DFT results

CaZn5(10-11) surface (space group P6/mmm, hexagonal), outermost layer a half layer of Zn, subsurface Zn and CaZn2 by r2SCAN -> surface energy γ 1.16 J/m²